## Ga2PoS4 [I4/m, tetragonal]
r2SCAN meta-GGA results
energy above the convex hull: 0.0 meV atom⁻¹
E_coh per atom: 3.42 eV per atom
ρ_calc: 4.55 g/cm^3
formation energy per atom including spin-orbit coupling: -0.625 eV per atom